Computed values

When Ca<sub>4</sub>YScS<sub>6</sub> (C2/m) is calculated with r2SCAN meta-GGA, the density of states within about 0.4 eV of the Fermi level is 0.336 states/eV per atom.
We ran DFT (PBEsol) on VCrRu<sub>2</sub> (P4/mmm) and found that its density of states within about 0.4 eV of the Fermi level is 1.229 states/eV per atom, its spin polarisation near the Fermi level is 44.44 %, its highest zone-centre vibration of the computed cell is 270.2 cm⁻¹ and its largest spin moment on one atom is 2.080 μB.
When Ti2Pd3 (C2/m) is calculated with DFT (PBEsol), the density of states within about 0.4 eV of the Fermi level is 0.970 states/eV per atom and the highest zone-centre vibration of the computed cell is 255.2 cm⁻¹.
We ran r2SCAN meta-GGA on CuAgGe<sub>4</sub>P<sub>6</sub> (Cm) and found that its density of states within about 0.4 eV of the Fermi level is 0.105 states/eV per atom, its highest zone-centre vibration of the computed cell is 407.1 cm⁻¹ and its energy of mixing from CuGe2P3 and AgGe2P3 in the Imm2 structure is 8.946 meV/atom.
When SnSi<sub>3</sub> (P3m1) (lattice parameters set to GeSi<sub>3</sub> values) is calculated with r²SCAN+rVV10, the density of states within about 0.4 eV of the Fermi level is 0.104 states/eV per atom.
When LaLuScAu<sub>3</sub> (I4/mmm) is calculated with N12, the density of states within about 0.4 eV of the Fermi level is 0.894 states/eV per atom.
We ran SCAN on rocksalt lanthanum monoantimonide (Fm-3m) and found that its density of states within about 0.4 eV of the Fermi level is 0.142 states/eV per atom.
We ran HSEsol+SOC on HfTiNi<sub>2</sub>Si<sub>8</sub> (P2/m) and found that its density of states within about 0.4 eV of the Fermi level is 0.260 states/eV per atom and its energy of mixing from TiNiSi4 and HfNiSi4 in the R-3m structure is 8.745 meV/atom.